Calculated properties

MgSrOTe in No. 186 | r2SCAN+D3(BJ)-ATM | harmonic average of the effective mass of holes over crystal directions: 0.499 mₑ
HfCd6O8 in No. 225 | HLE16 | harmonic average of the effective mass of holes over crystal directions: 1.203 mₑ
AcRhH6 in R-3m | DFT-r2SCAN | harmonic average of the effective mass of holes over crystal directions: 0.493 mₑ
HgGa4As4S in R3m | DFT-PBEsol (remark: doubtful: the gap is so narrow that the bands may be inverted) | harmonic average of the effective mass of holes over crystal directions: 0.052 mₑ